Calculated properties

Task: estimate the LAK on r²SCAN geometries result for an O atom (bonded to 1 In and 2 Ga; 3.05 Å from the defect) at an O vacancy (charge 0; the missing O was bonded to 1 In and 2 Ga; nearest metals Ga at 1.6 Å, Ga at 1.6 Å, In at 2.3 Å, Ga at 3.5 Å and Ga at 3.8 Å) in a-InGaZnO (In:Ga:Zn = 2:3:1) (remark: such values missed their lab check; a learned potential made the glass).
Answer: quadrupole coupling C_Q of ¹⁷O 5.48 MHz

Task: estimate the HSE06 on r²SCAN geometries result for an O atom (bonded to 2 In, 1 Ga and 1 Zn; 2.59 Å from the defect) at an O vacancy holding two H (charge 0; as two H on metals; the missing O was bonded to 2 In, 1 Ga and 1 Zn; nearest metals Zn at 2.1 Å, Ga at 2.1 Å, In at 2.2 Å, In at 2.3 Å and In at 3.4 Å) in a-InGaZnO (In:Ga:Zn = 5:1:3) (remark: such values missed their lab check; a learned potential made the glass).
Answer: quadrupole coupling C_Q of ¹⁷O 2.50 MHz